Q: What does r2SCAN give for S substituting for O in β-PbO2 (P42/mnm) (1 in 16)?
A: The ΔE_sub is 2.39 eV.